Simulation summary

HfO2 glass, reaction Hf-O + NH3 → Hf-NH2 + H-O of one molecule with one Hf-O bond, at one 3.55 Å bond picked for a low transition state, with the attacked Hf bonded to 6 O, and the leaving O to 3 Hf at angles of 85°, 95° and 126° to the bond, before the molecule comes by r²SCAN+rVV10 (remark: a learned potential made the glass) → net Bader charge of the hafnium atom under attack 2.64 e, Bader charge on the leaving O atom -1.32 e
HfSiO4 glass, reaction Hf-O + H2O → Hf-OH + H-O of one molecule with one Hf-O bond, at one 2.01 Å bond picked for a low transition state, with the attacked Hf bonded to 6 O, and the leaving O to 1 Si and 1 Hf at an angle of 103° to the bond, in the product by r²SCAN+rVV10 (remark: a learned potential made the glass; other bonds change too; the attacked bond doesn't fully break) → net Bader charge of the hafnium atom under attack 2.64 e, Bader charge on the leaving O atom -1.47 e, atoms-in-molecules (AIM) net charge of the molecule's oxygen -1.31 e, Bader charge of the transferred hydrogen 0.70 e
Hf2Si2O5N2 glass, reaction Hf-N + HF → Hf-F + H-N of one molecule with one Hf-N bond, at one 2.33 Å bond picked for a low transition state, with the attacked Hf bonded to 3 N and 2 O, and the leaving N to 2 Si and 2 Hf at angles of 85°, 87° and 141° to the bond, in the product by r²SCAN+rVV10 (remark: a learned potential made the glass; other bonds change too; the molecule falls apart with no barrier; the attacked bond doesn't fully break) → net Bader charge of the hafnium atom under attack 2.51 e, Bader charge on the leaving N atom -2.02 e, atoms-in-molecules (AIM) net charge of the molecule's fluorine -0.80 e, Bader charge of the transferred hydrogen 0.48 e